Crystal	Symmetry	System	observed	Method	Result
La2PtGa	P4/mmm	-	-	DFT (r2SCAN)	average Fermi velocity 4.209 10⁵ m/s; direction-averaged ω$_{p}$ 3.876 eV; basal-plane Drude plasma energy ħω_p 4.003 eV; intraband plasma frequency ω$_{p}$ (E ∥ c) 3.609 eV; orientation-averaged ρλ product 17.72 10⁻¹⁶ Ω m²; ρ$_{0λ}$ within the basal plane 17.06 10⁻¹⁶ Ω m²
EuFeGe3	I4mm	-	-	DFT-PBEsol	transverse elastic wave velocity in the polycrystal 2.407 km/s; θ$_{D}$ from elastic constants 306.4 K
delafossite YCuO2	R-3m	+4.5% shear strain between [11-20] and [1-100]	-	HSEsol	calculated minimum direct energy gap 3.990 eV
Pd$_{4}$Zr$_{3}$Sb$_{4}$	I$\bar{4}$2m	-	-	DFT (r2SCAN)	calculated minimum direct energy gap 1.151 eV
Rb$_{4}$OCl$_{2}$	I4/mmm	-	-	DFT-PBEsol	mass per unit volume 3.015 g/cm3; average nearest-neighbour interatomic distance 2.837 Å; a-axis length 5.359 Å; cell parameter along the c axis 16.44 Å; avg. 1NN shell distance (Rb site) 2.664 Å
In5PSb4	R3m	+3% biaxial strain in the (0001) plane, other dimensions held	-	DFT (LDA)	density of states within about 0.2 eV of the Fermi energy 0.072 states/eV per atom
Cu3Al5	P2/m	-	-	DFT (r2SCAN)	atomic volume 14.0 Å^3/atom
Ti$_{6}$O	P$\bar{3}$1m	-	-	DFT (r2SCAN)	E$_{f}$ -0.89 eV per atom
BeZnSe2	P-4m2	-1% uniaxial strain along [001]	-	SOGGA	atomic volume 19.3 Å^3/atom
magnesium metasilicate (MgSiO$_{3}$)	R3c	-	MgSiO3 (enstatite, Pbca): band gap = 8.8 eV (300 K, normal-incidence specular reflectance)	TPSS	calculated minimum direct energy gap 5.620 eV
AgAlSTe	I212121	-	-	DFT (LDA)	electron band mass 0.17 mₑ
BaV2P2	I4/mmm	-	-	DFT (r2SCAN)	E$_{f}$ -0.99 eV per atom